Simulation summary

When vacancy-ordered double perovskite cesium tellurium bromide in Fm-3m (on the r2SCAN+rVV10 structure) is calculated with G₀W₀@r2SCAN, the calculated minimum direct band gap is 3.76 eV.